First-principles data

1. monoclinic Ca₃RhBi₃ intermetallic (C2/m, No. 12): r²SCAN heat of formation -0.75 eV per atom
2. La2FeMoO6 (P21/c), (010) surface: r²SCAN surface energy γ 1.25 J/m2
3. KZnSb (P63/mmc): G0W0 with spin-orbit coupling calculated band-gap energy 1.30 eV
4. VWCu2 (P21/m): r²SCAN mass density 11.45 g/cm^3, energy relative to competing phases 28 meV atom⁻¹, density of states at the Fermi energy 0.51 per eV per atom
5. hexagonal yttrium nickel silicide YNiSi (P-6m2, No. 187): the RPA on formation and cohesion (on r2SCAN's orbitals) compound formation energy from RPA total energies -0.79 eV per atom, RPA atomization energy per atom 5.12 eV per atom
6. Zr3O (P6322), (10-10) surface: r²SCAN surface energy γ 1.89 J/m2
7. monoclinic copper nickel chromium oxide CuNi₂CrO₆ (P2₁/m, No. 11): r2SCAN+U heat of formation -1.26 eV per atom
8. rhombohedral RbLiHfTeO₆ (R3, No. 146): r2SCAN+rVV10 heat of formation -2.23 eV per atom
9. hexagonal zirconium niobium osmium silicide Zr₃NbOs₃Si₂ (P-62m, No. 189): r²SCAN heat of formation -0.69 eV per atom
10. orthorhombic copper cadmium oxide Cu₂Cd₃O₅ (Immm, No. 71): r2SCAN+U max. atomic moment 0.57 Bohr magnetons, Js 0.00 T, energy advantage of parallel spin alignment over the best alternative arrangement -165 meV per magnetic atom
11. cubic ZrRh₄Ir intermetallic (F-43m, No. 216): the RPA on the bulk modulus (on r2SCAN's orbitals) B_RPA 242 GPa
12. tetragonal FeCo₄SiB₂ (I4/mcm, No. 140): r²SCAN net magnetic moment μ 0.00 μB per atom
13. tetragonal potassium ruthenium oxide K₃RuO₃ (P4₂/mnm, No. 136): HSE calculated minimum direct energy gap 3.15 eV
14. orthorhombic chromium silicide Cr₅Si₃ (F222, No. 22), (010)-oriented surface: r²SCAN surface energy γ 1.89 J/m2
15. cubic SrF₂: diffusion Monte Carlo on cohesion (with LDA's fixed nodes, against r2SCAN+rVV10) DMC correction to E_coh -0.08 eV per atom
16. tetragonal ThMnCoSn₂ intermetallic (P4/nmm, No. 129), (100)-oriented surface: r²SCAN WF 4.10 eV
17. monoclinic palladium hafnium oxide Pd₂HfO₅ (P2/m, No. 10): r²SCAN mean atomic volume 11.8 Å3/atom
18. tetragonal lanthanum tungsten arsenide LaW₂As₅ (P4/mmm, No. 123): r2SCAN+rVV10 heat of formation -0.27 eV per atom
19. rhombohedral SrIn₂Ge₂As₂ (R-3m, No. 166): r2SCAN+rVV10 net magnetic moment μ 0.00 μB per atom
20. tetragonal titanium iron ruthenium boride Ti₂FeRu₅B₂ (P4/mbm, No. 127): r²SCAN shear modulus G 141 GPa, Young's modulus of elasticity 358 GPa
21. Y3AlSb4 (P2/m): r2SCAN+rVV10 mean atomic volume 29.2 Å3/atom
22. pyrite-type MgF₂: r2SCAN0 calculated minimum direct energy gap 10.95 eV, mass density 3.51 g/cm^3, energy relative to competing phases 60 meV atom⁻¹ [experiment: MgF2 (P42/mnm): band gap = 12.0 eV, density = 3.13 g/cm³ (given as specific gravity)]
23. rhombohedral gallium vanadium oxide Ga₃VO₇ (R3m, No. 160), (13-41)-oriented surface: r²SCAN surface energy γ 1.04 J/m2
24. Co2Pd3CuZn6 (P-3m1), double counting: fixed, bands: pbesol, kelvin: 600: PBEsol+DMFT at 600 K with a fixed double counting magnetic-ion PDOS normalized to the total DOS at the poorer DMFT gap edge (0 when the gap is absent or determined by a wide band) 0.00 %